{"compound": "HfIn2Se3", "space_group": "P2_1/m", "system": "neutral interstitial Hf (Hf_i), periodic cell with 48 atoms", "method": "LDA", "remark": "doubtful", "net spin moment of the cell [μB]": 0.007}
{"compound": "Pt2ScY", "space_group": "Fm-3m", "system": "Mn incorporated on the Sc sublattice (MnSc), site fraction 1/8", "method": "MACE-MPA-0 (machine-learned potential)", "substitution energy [eV]": 1.67}
{"compound": "HfO4Zn2", "space_group": "Imma", "system": "Cd incorporated on the Zn sublattice (CdZn) (4-fold site), site fraction 1/8", "method": "MACE-MPA-0 (machine-learned potential)", "substitution energy [eV]": 0.69}
{"compound": "Br2Sr2Te", "space_group": "R-3m", "system": "ultrathin sheet, 1-layer", "method": "TASK", "ionization energy [eV]": 6.18}
{"compound": "BiMg2O6P", "space_group": "Cmcm", "system": "Ge incorporated on the P sublattice (GeP), site fraction 1/4", "method": "PBEsol+SOC", "net spin moment of the cell [μB]": 1, "largest spin moment on one atom [μB]": 0.508, "largest orbital moment on one atom, in size [μB]": 0.000}
{"compound": "CeAl", "system": "(110) film, about 9 Å thick, with Y for the outermost Ce", "method": "PBEsol", "work function [eV]": 3.19}
{"compound": "(10-10) MgZn2-type CaCd2 surface", "system": "film 5.1 angstroms in thickness", "method": "HSE06", "work function [eV]": 3.03}
{"compound": "(110) MgNiSi surface", "space_group": "Pnma", "system": "film 10.1 angstroms in thickness", "method": "LDA", "density of states within about 0.2 eV of the Fermi level [states/eV per atom]": 0.474}
{"compound": "FeNi3", "space_group": "Cm", "method": "r2SCAN", "lattice constant a [Å]": 4.967, "lattice constant b [Å]": 16.20, "lattice constant c [Å]": 2.499}
{"compound": "AsPdZr", "space_group": "P31m", "system": "neutral As-on-Pd antisite defect (AsPd), periodic cell with 27 atoms", "method": "r2SCAN", "largest shift of a host atom [Å]": 0.361}
{"compound": "Cd2La3LiPd3", "space_group": "Amm2", "method": "PBEsol", "formation energy [eV per atom]": -0.61}
{"compound": "α-SSn", "system": "Mo incorporated on the Sn sublattice (MoSn), site fraction 1/16", "method": "r2SCAN+rVV10", "remark": "doubtful: it includes the strain energy of another functional's geometry", "substitution energy [eV]": 1.97}